{"formula": "calcium hexafluoroplatinate", "sg": "P3̄1c, No. 163", "case": "ion: Ca, by: vacancy, directions: 1", "xc": "r²SCAN+rVV10 (on a learned potential's structures, which DFT didn't relax again where its forces were small, with any size correction from that potential's own relaxations)", "Em(V_Ca) [eV]": 1.17}
{"formula": "Zr₃Ni", "sg": "Cmcm, No. 63", "case": "(023) slab, ISPIN = 1", "xc": "r²SCAN", "surface energy σ [J/m²]": 1.83}
{"formula": "sodium fluoride", "sg": "P6₃/mmc, No. 194", "xc": "r²SCAN", "calculated Eg [eV]": 7.17, "experimental value": "NaF (Fm-3m): band gap 11.5 eV (approximate)"}
{"formula": "tetragonal lithium amide", "xc": "r²SCAN+rVV10", "calculated density [g/cc]": 1.24, "decomposition energy ΔEd (compound minus competing phases) [meV atom⁻¹]": -83, "cohesive energy Ec [eV per atom]": 3.36, "experimental value": "density 1.18 g/cm³ (given as specific gravity)"}